Calculated properties

SnReS2Se2 (P3m1) / PBE+D3(BJ) / density of states within about 0.2 eV of the Fermi level 0.466 states/eV per atom
TaWS4 (P-6m2) / r²SCAN+D3(BJ) / density of states within about 0.2 eV of the Fermi level 0.387 states/eV per atom
YHg (Pm-3m) / rSCAN / density of states within about 0.2 eV of the Fermi level 0.805 states/eV per atom / mean Fermi velocity 4.567 10⁵ m/s
tungsten(IV) sulfide (R-3m) / GFN1-xTB (tight binding) / density of states within about 0.2 eV of the Fermi level 0.347 states/eV per atom / mean Fermi velocity 4.504 10⁵ m/s